DFT results

Formula, Space group, Case, Theory, Result
Nb2TaMo3W3, "Cm, monoclinic", -, PET-OMat-S (machine-learned potential), bulk modulus 242 GPa
InAl7N8, "Pm, monoclinic", "V(N)^0 (site 5 of 8), 32 atoms/cell", PBEsol, calculated widest gap near the Fermi level 2.034 eV; calculated gap between filled and empty levels 0.000 eV
Li3Ba2TaN4, C2/c, "(001) surface, 4.8 Å film", BEEF-vdW, ionization energy 2.76 eV
InGeGaTe3, "Fmm2, orthorhombic", -, LDA, calculated band gap 0.00 eV